First-principles data

SiCl2CH2CHCH2* dissociation into CH2CHCH2* and SiCl2* on the Co/Si-terminated CoSi2(110) surface by rev-vdW-DF2 (remark: this method missed its lab check) => activation barrier from the adsorbed reactant 1.14 eV
clean Cu(100), reaction AlMe3 → AlMe2* + Me* (dissociative adsorption), periodic surface cell, 1.01 nm² by RPBE//r²SCAN+rVV10 (remark: r2SCAN+rVV10 missed its lab check on barriers; the saddle may be that of another motion) => activation barrier (from the adsorbed state) 0.28 eV, transition-state energy (relative to the separated reactants) 0.48 eV, reverse barrier 0.18 eV, overall barrier (largest rise from any state to a later one) 0.48 eV
titanium on the aluminum site with added hydrogen near the interface of a-Al2O3 on a-InGaZnO4, 1.3 Å into the a-Al2O3 from interface 1 by HSE (remark: one site in one model; the passivant doesn't stay bonded at the defect; its depth differs with its charge; not checked against measurements) => binding energy (positive if bound) relative to a free H atom (charge +1 before and after) 2.61 eV, binding energy (positive if bound) relative to a free H atom (Fermi level at the VBM of amorphous InGaZnO4) 5.29 eV, binding energy (positive if bound) relative to a free H atom (Fermi level at mid-gap of amorphous InGaZnO4) 3.97 eV, binding energy (positive if bound) relative to a free H atom (Fermi level at the CBM of amorphous InGaZnO4) 2.66 eV
ZnSnO3 in non-crystalline form, one H2 molecule, saddle point at a single cell's diffusion bottleneck, whose center is 1.66 Å from the closest atom of the guest-free glass, closest contact d(H–O) = 1.68 Å by r²SCAN+rVV10 (remark: a learned potential made the glass; for the intact gas, which may also react with the glass; the gas reacts beyond the saddle; the energy may include a settling of the glass; a lower path may be missing) => harmonic wavenumber of the guest with the glass held still (highest mode) 3790 cm-1, harmonic wavenumber of the guest with the glass held still (2nd highest mode) 1070 cm-1, harmonic wavenumber of the guest with the glass held still (3rd highest mode) 920 cm-1, harmonic wavenumber of the guest with the glass held still (4th highest mode) 730 cm-1, harmonic wavenumber of the guest with the glass held still (5th highest mode) 570 cm-1
monoclinic zirconium(IV) oxide, defect pair of a nitrogen substitutional on oxygen and a calcium substitutional on zirconium, charge +2, spin 1/2, on the O site with 3 Zr at a mean 2.09 Å, about C1 symmetry, nucleus: O with 1 N at 1.37 Å and 3 Zr at 2.27 to 2.39 Å, 1.37 Å from the atom with the most spin by PBEsol on HSE06 geometries => isotropic ¹⁷O hyperfine coupling a -5.98 MHz, axial ¹⁷O hyperfine coupling b (A∥ = a + 2b) -21.4 MHz, quadrupole coupling eQVzz/h of ¹⁷O -11.3 MHz, net spin on the atom (in its Voronoi cell) 0.121 electrons
vapor-phase conversion of CuCl and GeH4 into CuH and GeH3Cl by exchange of ligands by ωB97X-D3(BJ) => Cu-Cl distance (reacting bond in the first reactant) 2.08 Å, Cu-Cl Mayer bond order (reacting bond in the first reactant) 0.94, Hirshfeld charge on the Cu in the first reactant 0.42 e, Ge-H distance (reacting bond in the second reactant) 1.53 Å, Ge-H Mayer bond order (reacting bond in the second reactant) 0.96, Hirshfeld charge on the Ge in the second reactant 0.24 e
reconstructed, initially bare β-Ga2O3(010) surface with 7.3 HBr/nm² adsorbed, 1.37 nm^2 surface supercell by r²SCAN+rVV10 (remark: a rebuilt layer, which a real surface needn't reach; from a provisional projection) => mean ICOHP of the intact back bonds to O before the modification (lifted surface Ga bonded to 3 Br of the added atoms) -6.73 eV, mean ICOHP of the intact back bonds to O after the modification (lifted surface Ga bonded to 3 Br of the added atoms) -4.09 eV
am-In2O3, O atom (bonded to 3 In; 3.97 Å from the defect) at interstitial H (charge -1; as a hydroxyl; nearest metals In at 2.6 Å, In at 2.7 Å, In at 2.8 Å, In at 2.8 Å and In at 2.9 Å) by r²SCAN (remark: not checked against measurements; a learned potential made the glass; metals trap two of the electrons, and in HSE06 such forms are almost never as stable as charge +1; includes a lasting rearrangement of the glass; without the cell's charged background, about 0.2 eV higher per unit of positive charge; with the core hole its sign may differ) => initial-state O 1s binding-energy shift (relative to its element's mean in the defect-free film) -0.54 eV, initial-state O 1s binding-energy shift (relative to the same atom without the defect) -0.14 eV
reaction of Ta(CH3O)5 with SiH4 to form Ta(CH3O)4(SiH3) and CH3OH in the gas phase by ωB97X-D3(BJ) => reaction entropy at 298 K and 1 bar 25.8 J/(mol K), zero-point contribution to the reaction enthalpy 7.4 kJ/mol
Cl2 adsorbed on a free monolayer of WS2, coverage 0.72 per nm², intact by r²SCAN+rVV10 => net Bader charge on the adsorbate -0.09 e, vacuum level shift on adsorption 0.27 eV
diffusion of the interstitial N along the coincidence interface of tetragonal WSi2(110) with Si-terminated 3C-SiC(111), matched at 4:9 surface cells, rotated by 0.2°, SiC strained by -1.7% and -2.5% by GGA-PBEsol (remark: the same calculation in r2SCAN missed its lab check; an idealized interface) => segregation energy from the same defect in bulk WSi2 (negative if bound) -3.55 eV
(0001) surface of β-Si3N4 terminated by F (6.0 nm⁻²) and NH (6.0 nm⁻²), etch step (*N)SiF3 + HF(g) + NH3(g) → *NH + NH3(g) + SiF4(g) (HF breaking the last Si-N back bond, with NH3 as the proton's relay; once the site has reacted with 2 HF), supercell cross-section 1.50 nm² by rev-vdW-DF2//r²SCAN+rVV10 (remark: not checked against measurements) => co-adsorption energy of both molecules before reaction (negative if bound) -1.25 eV, reaction energy (from the separated reactants to the separated products) -0.79 eV, reaction energy (from the separated reactants to the adsorbed products, before desorption) -1.45 eV, desorption energy of both gaseous products 0.66 eV
surface-hydroxylated α-Al2O3(0001) with bridge-bonded OH at an areal density of 15.3 nm⁻², band of the O-H stretch of weakly hydrogen-bonded OH bonded to two Al (the lower in wavenumber of 2 such; 2 modes per cell) at the reacting site after the step Ru(chd)(CO)3 → Ru(chd)(CO)2* + CO (chd = 1,3-cyclohexadiene), supercell cross-section 1.4 nm² by rev-vdW-DF2 (remark: the product may have lower forms) => mean length of the stretching bonds 0.973 Å
(11-21) twin boundary of WC-structure TaN doped with O on an interstitial site, area per solute atom of 0.66 nm² by r²SCAN (remark: not checked against measurements) => segregation energy from an interstitial site in bulk TaN (negative if bound) (most stable site) -1.24 eV
F-43m phase of ZnTe with Br-for-Te substitution at 6.25% of the Te positions (doping level 1.1×10²¹ cm⁻³), ordered doping with neutral centers, lattice parameters constrained to undoped r2SCAN+rVV10 values, excluding spin-orbit coupling by TASK on r²SCAN geometries (remark: not checked against measurements) => shift of the valence band edge on doping (aligned at the host's cores) -0.134 eV, spectral weight kept by the valence band edge 93 %, share of the valence band edge on Br 1.1 %, shift of the conduction band edge on doping (aligned at the host's cores) -0.301 eV, spectral weight kept by the conduction band edge 89 %, share of the conduction band edge on Br 3.6 %
interstitial La atom in a-SiOₓ (x = 1.75), electron chemical potential at midgap by PBEsol on r²SCAN geometries (remark: not checked against measurements; the glass is a bond-switching model) => most stable charge state 1 e